Calculated properties

LAK on r2SCAN geometries gives an O atom (bonded to 2 Ga and 1 Zn at 1.82 to 1.97 Å) (the higher in coupling of 2 such) in non-crystalline Ga-Zn oxide of metal composition Ga:Zn = 5:1 (pristine, quenched model 4) (remark: such values missed their lab check; a learned potential made the glass) a ¹⁷O NMR quadrupolar coupling parameter C_Q of 5.35 MHz.
PBEsol on HSE06 geometries gives the La-Ti pair (La(Zr)–Ti(Zr)) in baddeleyite (ZrO2) (charge -2, spin 1/2, about C1 symmetry, nucleus: Ti with 7 O at 1.92 to 2.66 Å, part of the defect and with the most spin) a spin density integrated over the atom's Voronoi cell of 0.763 electrons.
r2SCAN + one-dimensional multiphonon theory with HSE06 coupling gives Au on In's site in bixbyite In2O3 (space group Ia-3) (on the In site with 6 O neighbours at a mean 2.19 Å, net spin 1 μB at charge +1 and 0 μB at charge 0, in a metastable form at charge +1) (remark: one charge is never the lowest (negative U); from an extrapolated curve; other routes probably dominate; such values missed their lab check badly, and real capture can be far faster) an electron capture cross section by direct multiphonon emission at room temperature for the defect in charge state +1 of 1.2e-14 cm².
r2SCAN+rVV10 predicts that the reaction SiH3Cl(g) → SiH3* + Cl* (dissociative adsorption) at two top atoms that face each other across a trough (bare Si and bare Si) on otherwise H-saturated Si(110) (slab model with a 1.25 nm² lateral cell) has a ZPE contribution to the surface reaction barrier Ea, referenced to the adsorbed reactant of -0.03 eV, a zero-point energy correction to the transition-state energy relative to the separated reactants of -0.02 eV, a zero-point correction to E_ads before reaction of 0.01 eV and a ZPE contribution to the overall reaction energy, from the separated reactants to the product of 0.04 eV.
HISS predicts that a dangling bond on a Si atom bonded to three N, with S added, near the interface of SiO2 on Si3N4 (6.8 angstroms inside the Si3N4 (amorphous) from interface 1) (remark: one site in one model; a metastable level in HSE06; a lower structure may be missing; the passivant also bonds to other atoms; its rebonding leaves an atom further out short of a bond; the same calculation in HSE06 missed its lab check) has an Et − Ev (+1/0), a-Si3N4 of 3.12 eV and an Et − Ev (0/-1), a-Si3N4 of 2.56 eV.
r2SCAN+rVV10 gives the band of the antisymmetric Al-O stretch of O bonded to three Al and Hf (mixed with the symmetric Hf-O stretch of O bonded to three Al and Hf; Al-O stretch of O bonded to three Al and Hf; one mode per cell) at the reacting site after the step HfCl4 → HfCl3* + Cl* on bare α-Al2O3(0001) (1.4 nm² cell) (remark: such values missed their lab check in r2SCAN+rVV10; other bonds also changed, which the equation doesn't show; the product may have lower forms) an ω_harm of 799 cm^-1.
PBE0-D3(BJ)/SMD//B3LYP-D4 gives the breaking of the silicon-silicon bond in Si(SiH3)2(OH)-SiH3 (a molecular model of silicon) by the OH⁻ ion in water (4 additional explicit water molecules, 1 M etchant, associative mechanism) (remark: this method missed its lab check) a Gibbs free energy of the reactant complex relative to the separated reactants at 25 °C of -17.8 kJ/mol, an activation free energy ΔG‡ from the isolated reactants to TS1 at 25 °C (H transfer with formation of the Si-O bond) of 28.9 kJ/mol, a Gibbs energy change from the separated reactants to the first intermediate (adduct) at 25 °C of 16.1 kJ/mol, a ΔG‡ of TS2 (Si–Si scission, 25 °C) measured from the separated reactants of 35.8 kJ/mol, a G_rel of intermediate 2 after bond scission and attachment of a new group to the center (25 °C, reference: separated reactants) of 8.6 kJ/mol and a Gibbs free energy of TS3 (H transfer) relative to the separated reactants at 25 °C of 8.6 kJ/mol.
r2SCAN+rVV10 gives the band of the rock of CH3 bonded to N (mixed with the antisymmetric N-C stretch of CH3 bonded to N; the 3rd highest in wavenumber of 3 such; 2 modes per cell) at the reacting site after the step SiMe3(NMe2) → SiMe3* + NMe2* on Ru(0001), with a quarter layer of O in hcp hollows (2×2) (1.0 nm² cell) (remark: such values missed their lab check in r2SCAN+rVV10; the product may have lower forms) a ν̃_harm of the band's lowest-wavenumber component of 1029 cm^-1 and a highest harmonic frequency in the band of 1063 cm^-1.
LAK on r2SCAN geometries gives a Ga atom (bonded to 4 O; 3.36 Å from the defect) at an O vacancy (charge 0; the missing O was bonded to 2 Ga and 1 Zn; nearest metals Ga at 1.3 Å, Zn at 1.9 Å, Ga at 2.7 Å, Zn at 2.8 Å and In at 3.4 Å) in amorphous In-Ga-Zn oxide (In:Ga:Zn = 2:1:2) (remark: such values missed their lab check; a learned potential made the glass; includes a lasting rearrangement of the glass) a ⁷¹Ga quadrupole coupling constant (C_Q) of -18.6 MHz.
CCSD(T)//ωB97X-D3(BJ) gives the gas-phase dissociation Mg(NH2)(NHtBu) → Mg(NHtBu) + NH2 (remark: not checked against measurements) a bond dissociation energy at 0 K of 3.64 eV.
RPBE predicts that a Pb monomer on Pd(111) (remark: the same calculation in r2SCAN+rVV10 missed its lab check on metal adatoms; the slab's magnetism may be an artefact) has an adatom adsorption energy, E_ads = E(slab+atom) − E(slab) − E(atom) of -3.944 eV.
r2SCAN on HSE06 geometries gives a Sb substitutional on Hf in Hf1 O4 Zr1 (space group No. 7) (polar orthorhombic polymorph, (001) planes occupied alternately by hafnium and zirconium, defect with net charge 0, electron spin 1/2 and symmetry close to C1) (remark: this charge is never the stable one) a total spin-up minus spin-down population of the Hf atoms of 0.02 electrons, a total spin-up minus spin-down population of the O atoms of 0.61 electrons, a total spin-up minus spin-down population of the Sb atoms of 0.33 electrons and a total spin-up minus spin-down population of the Zr atoms of 0.04 electrons.
HSE06 (partly with r2SCAN force constants) + T-matrix and Boltzmann transport gives a Cl interstitial defect in zinc-blende BP (space group No. 216) (1E20 defects/cc, defect charge +1, free-carrier scattering off) (remark: the same calculation in r2SCAN missed its lab check on dopants that give free carriers; from a small supercell, whose images affect the defect strongly) a κ_lat(200 K) of 326 W/m-K, a κ_lat(400 K) of 160 W/m-K and a κ_lat(600 K) of 115 W/m-K.
r2SCAN meta-GGA gives selenium-doped P6₃mc AlN with 1.39% substitution on the nitrogen sublattice (6.7×10²⁰ dopant atoms/cm³) (periodic array of neutral dopants, at the undoped r2SCAN lattice, site symmetry m) (remark: not checked against measurements) a mean linear strain ε_lin if the fixed-cell constraint were released of 0.404 %, a relative c-axis expansion expected on cell optimization of 0.513 %, a lattice strain perpendicular to the c axis upon cell relaxation of 0.349 %, a linear lattice strain per unit dopant concentration of 6.05 Å^3 and a calculated band gap change due to dopant-induced lattice strain alone of -0.102 eV.
HSE06 hybrid DFT predicts that a Ta substitutional on Ge in orthorhombic GeSe (remark: a charge may not be stable; unreliable, as a larger cell changes the relaxation energy greatly) has a reorganization energy for electron capture by the q = +1 defect of 0.52 eV.
r2SCAN-D4/SMD//B3LYP-D4 gives wet-etch acid hydrolysis of the Si-C bond of SiF3-CH2OH by H3O⁺ in water (cluster model of a low-κ film as made or after plasma) (3 additional explicit water molecules, 1 M etchant, associative mechanism) (remark: this method missed its lab check; probably too high, as the hydronium must stay beside the bond) a free energy of activation ΔG_act (25 °C, max. rise from reactants or any prior minimum) of 145.2 kJ/mol and a log10 of the reaction rate per bond in 1/s from the Eyring equation at 25 °C with 1 M etchant of -12.7.
HSE06 hybrid DFT gives the Zr-vacancy pair (Zr(La)–V(O)) in hexagonal La2O3 (space group No. 164) (lowest-energy configuration for each charge state) (remark: the supercell may bias an open shell's anisotropy; not checked against measurements) a lowest diagonal component of the elastic dipole tensor in its principal axes, for charge state +2 and a Fermi level at the valence band edge (positive if it swells the crystal) of -11.2 eV, a P2 (principal elastic dipole components ordered P1 ≤ P2 ≤ P3, positive = expansive), q = +2, EF = E_VBM of -11.2 eV and a largest eigenvalue of the defect force-dipole tensor at charge +2, with the Fermi level at the valence band edge (positive when the defect expands the lattice) of -1.6 eV.
r2SCAN with semicore states gives an O atom (bonded to 1 In, 1 Ga and 2 Zn at 1.94 to 2.19 Å) in non-crystalline In–Ga–Zn oxide with [In]:[Ga]:[Zn] = 1:3:2 (pristine, quenched model 6) (remark: such values missed their lab check; a learned potential made the glass) a ¹⁷O NMR quadrupolar coupling parameter C_Q of 1.71 MHz.
r2SCAN+rVV10 predicts that a 2-atom Pd cluster on bare GaAs(110) (remark: this method missed its lab check; reactions weren't searched for, so a lower one may exist) has a ΔE (surface-bond-breaking vs lowest-energy intact configuration) of -0.01 eV.
DFT (PBEsol) predicts that Fe on W's site at the ⟨100⟩ edge dislocation in W (space group Im-3m) (Burgers vector ⟨100⟩, line along ⟨011⟩, glide plane (011), one defect per 8.9 Å of line) (remark: the same calculation in r2SCAN missed its lab check) has a dislocation binding energy Eb (Eb > 0 means attraction) of 2.12 eV.
HSE06+rVV10 on r2SCAN+rVV10 geometries predicts that one Sc atom on free-standing monolayer GaSe with one Se vacancy in the upper face (remark: not checked against measurements; may not be converged; a trap on the path costs more to leave; from below, a trap on the path costs more to leave; leaving the opening costs more) has an energy barrier for penetration through the sheet from above, measured from the landing site of 0.86 eV and a bottom-to-top penetration barrier (Eb) from the as-landed adsorbed state of 0.05 eV.
r2SCAN+rVV10 on rev-vdW-DF2 geometries gives an ordered monolayer of the thiol C8H18S (R-SH → RS* + ½ H2, R = octyl) on uncoated W2N(001) in the tetragonal β-Mo2N structure type (molecules packed at 5.46 per nm², 1 to a cell) (remark: this kind of calculation missed its lab check; such changes were mostly too negative) a work function shift ΔΦ on coating of -0.77 eV.
PBEsol on r2SCAN geometries gives bismuth interstitial in amorphous TiN (relaxed from the largest voids, site-averaged) (remark: not checked against measurements; a learned potential made the glass) a solution energy relative to bulk Bi of 1.82 eV.
r2SCAN on HSE06 geometries predicts that a Mn substitutional on Y in cubic Y2O3 (space group No. 206) (charge +1, spin 3/2, on the Y site with 6 O at a mean 2.28 Å, about S6 symmetry, nucleus: Y with 6 O at 2.24 to 2.37 Å, 3.44 Å from the atom with the most spin, mean of 6 alike) (remark: hardly checked against measurements for such a metal; the isotropic part lacks core polarization) has an isotropic HFCC of ⁸⁹Y of -2.25 MHz and an anisotropic ⁸⁹Y hyperfine parameter b (A∥ = a + 2b) of -0.26 MHz.